Formula, System, Theory, Remark, Result
clean wurtzite ZnO(101̄0), "surface Zn atom (bonded to 3 O, and to N of the adsorbate; 0.2 Å above the adsorbate-free surface's top heavy atom) beside the adsorbed product of the step SiMe3(NMe2) → SiMe3* + NMe2*, at a coverage of 0.75/nm²", r2SCAN ΔSCF on r2SCAN+rVV10 geometries, "its lab check passed, but had no case like this; its calibration, in a metal, may not carry over; the product may have lower forms", Zn 2p3/2 XPS binding energy referred to the vacuum level of the surface before adsorption and calibrated to a single measured peak 1026.90 eV
"InGaZnO₄ (amorphous, 6.9 surface OH per nm²)", "Zn atom (bonded to 2 C, and to O of the surface) of intact adsorbed ZnMe2, at a coverage of 0.86/nm²", PBEsol ΔSCF on r2SCAN+rVV10 geometries, "its lab check passed, but had no case like this; one small patch, and a learned potential made the glass; the surface is metastable, as it has a lower form; its calibration, in a metal, may not carry over", Zn 2p3/2 XPS binding energy referred to the vacuum level of the surface before adsorption and calibrated to a single measured peak 1026.38 eV
bare (001) surface of C54-TiSi₂, "Zn atom (bonded to 2 C, and to 2 Si and 2 Ti of the surface) of intact adsorbed ZnEt2, at a coverage of 0.64/nm²", r2SCAN ΔSCF on r2SCAN+rVV10 geometries, "its lab check passed, but had no case like this; the thin slab distorts; the surface is metastable, as it has a lower form; its calibration, in a metal, may not carry over", Zn 2p3/2 core-level binding energy relative to E_F (calibrated against one experimental peak) 1021.48 eV
bare Al(111), "Zn atom (bonded to 2 C, and to 2 Al of the surface) of intact adsorbed ZnEt2, coverage 0.91 per nm²", r2SCAN ΔSCF on r2SCAN+rVV10 geometries, "its lab check passed, but had no case like this; its calibration, in a metal, may not carry over; at best metastable, as a reacted form is lower", Zn 2p3/2 core-level binding energy relative to E_F (calibrated against one experimental peak) 1021.28 eV
bare zinc-blende ZnS(110), -, PBEsol ΔSCF on r2SCAN+rVV10 geometries, "its lab check passed, but had no case like this; its calibration, in a metal, may not carry over", "Zn 2p3/2 core-level binding energy of an interior atom about 4 Å below the surface (relative to vacuum, calibrated against one experimental peak) 1027.20 eV"
clean RuAl(110), "Zn atom (bonded to 2 C, and to 2 Ru of the surface) of intact adsorbed ZnMe2, at a coverage of 1.00/nm²", PBEsol ΔSCF on r2SCAN+rVV10 geometries, "its lab check passed, but had no case like this; its calibration, in a metal, may not carry over; at best metastable, as a reacted form is lower", Zn 2p3/2 core-level binding energy relative to E_F (calibrated against one experimental peak) 1021.30 eV
clean MgO(100), "Zn atom (bonded to 2 C, and to O of the surface) of intact adsorbed ZnEt2, at a coverage of 0.71/nm²", PBEsol ΔSCF on r2SCAN+rVV10 geometries, "its lab check passed, but had no case like this; its calibration, in a metal, may not carry over", Zn 2p3/2 XPS binding energy referred to the vacuum level of the surface before adsorption and calibrated to a single measured peak 1026.16 eV